At the rev-vdW-DF2 level, SbAsO$_{3}$ [Cc, #9] shows a density of 4.82 g/cm³ and an energy above competing phases of 11 meV/atom.
According to DFT (r2SCAN), the W-Os-Rh compound WOsRh$_{2}$ [P4/mmm, #123] has a density of 16.96 g/cm³, an energy above competing phases of 72 meV/atom, a cohesive energy of 6.89 eV/atom and a states at Fermi level of 0.41 per eV per atom.
At the r²SCAN+rVV10 level, PbBr$_{2}$ (lead bromide) [Fm$\bar{3}$m, #225] shows a density of 6.23 g/cm³ and a cohesive energy of 3.03 eV/atom. As measured, PbBr2 (Pnma) has a density of 6.66 g/cm³ and a cohesive energy of 2.4 eV per atom.
According to r²SCAN+rVV10, KNa5Te3 [I-4m2] has a density of 2.93 g/cm³, an energy above competing phases of 41 meV/atom and a cohesive energy of 2.66 eV/atom.
According to DFT (r2SCAN), the Zr-V-Ga compound Zr$_{3}$V$_{3}$Ga$_{8}$ [Immm, #71] has a density of 7.06 g/cm³, an energy above competing phases of 85 meV/atom, a cohesive energy of 4.28 eV/atom and a states at Fermi level of 0.37 per eV per atom.
At the DFT (r2SCAN) level, K3CuMo2O8 [C2/c] shows a density of 3.54 g/cm³, an energy above competing phases of 46 meV/atom and a cohesive energy of 4.91 eV/atom.
At the r²SCAN+rVV10 level, Na2ZnSiSe4 [Pc] shows a density of 3.86 g/cm³, an energy above competing phases of 33 meV/atom and a cohesive energy of 3.37 eV/atom.
According to DFT (r2SCAN), CaSnO3 [Pnma] has a density of 5.55 g/cm³, an energy above competing phases of -24 meV/atom and a cohesive energy of 5.27 eV/atom. As measured, it has a density of 5.572 g/cm³ (perovskite type, X-ray cell volume).
At the rev-vdW-DF2 level, the Cu-Bi compound CuBi [Pmma, #51] shows a density of 10.32 g/cm³, an energy above competing phases of 57 meV/atom and a states at Fermi level of 0.35 per eV per atom.
According to r²SCAN+rVV10, InGaS$_{2}$ (indium gallium sulfide) [I4/mcm, #140] has a density of 4.54 g/cm³ and a cohesive energy of 3.42 eV/atom.
At the DFT (r2SCAN) level, NaI2O4F3 [C2/m] shows a density of 4.41 g/cm³.
At the DFT (PBE) level, ThBeB (thorium beryllium boride) [P$\bar{6}$m2, #187] shows a density of 9.09 g/cm³, an energy above competing phases of 113 meV/atom, a cohesive energy of 5.62 eV/atom and a states at Fermi level of 0.77 per eV per atom.
According to r²SCAN+rVV10, CuAlTe2 [I-42d] has a density of 5.30 g/cm³, an energy above competing phases of -33 meV/atom and a cohesive energy of 3.60 eV/atom. As measured, it has a density of 5.5 g/cm³ (chalcopyrite).
According to DFT (r2SCAN), MgRuB [Fddd] has a density of 5.78 g/cm³, an energy above competing phases of 23 meV/atom, a cohesive energy of 5.01 eV/atom and a states at Fermi level of 0.22 per eV per atom.
According to DFT (r2SCAN), VMo$_{3}$C$_{4}$ (vanadium molybdenum carbide) [R3m, #160] has a density of 8.00 g/cm³, an energy above competing phases of 35 meV/atom, a cohesive energy of 6.74 eV/atom and a states at Fermi level of 0.29 per eV per atom.
According to DFT (r2SCAN), K$_{2}$GaNbO$_{5}$ (potassium gallium niobium oxide) [P6$_{3}$/mmc, #194] has a density of 3.94 g/cm³ and a cohesive energy of 5.22 eV/atom.
At the DFT (r2SCAN) level, LiYC [Cmcm] shows a density of 4.08 g/cm³ and a states at Fermi level of 0.087 per eV per atom.
At the DFT (PBEsol) level, the Pd-Hg-Zn compound Pd$_{2}$HgZn [I4/mmm, #139] shows a density of 12.86 g/cm³ and a states at Fermi level of 0.23 per eV per atom.
According to r²SCAN+U, MnBr2 [I-42d] has a density of 3.59 g/cm³ and an energy above competing phases of 67 meV/atom. As measured, MnBr2 (hexagonal, P-3m1) has a density of 4.38 g/cm³.
According to DFT (PBE), full-Heusler BiPd$_{2}$Y has a density of 10.11 g/cm³, an energy above competing phases of 74 meV/atom, a cohesive energy of 4.28 eV/atom and a states at Fermi level of 0.32 per eV per atom.
According to DFT (r2SCAN), RbAlF$_{4}$ (rubidium aluminum fluoride) [P4/mbm, #127] has a density of 3.81 g/cm³, an energy above competing phases of -19 meV/atom and a cohesive energy of 4.96 eV/atom.
At the DFT (r2SCAN) level, Y$_{4}$MgRh$_{6}$Ge$_{6}$ (yttrium magnesium rhodium germanide) [Im$\bar{3}$m, #229] shows a density of 7.76 g/cm³, an energy above competing phases of -9 meV/atom, a cohesive energy of 5.32 eV/atom and a states at Fermi level of 0.34 per eV per atom.
At the r²SCAN+rVV10 level, KInH$_{4}$ (potassium indium hydride) [I4$_{1}$/a, #88] shows a density of 2.69 g/cm³, an energy above competing phases of 33 meV/atom and a cohesive energy of 2.27 eV/atom.
At the r²SCAN+rVV10 level, PtF$_{4}$ (platinum fluoride) [Fdd2, #43] shows a density of 7.33 g/cm³, an energy above competing phases of -139 meV/atom and a cohesive energy of 3.39 eV/atom. Experiment gives PtF4 (Fdd2) a density of 7.08 g/cm³.